First-principles data

conversion of surface-bound BH3 to surface-bound BH2 and one H adatom on Rh(111) with acac preadsorbed at an areal density of 1.3 nm⁻², 1.57 nm² cell, acac: acetylacetonate by optB88-vdW//rev-vdW-DF2 (remark: not checked against measurements; a bond is so stretched that an adsorbate may be little more than its pieces) -> reaction energy (each species adsorbed separately) -0.13 eV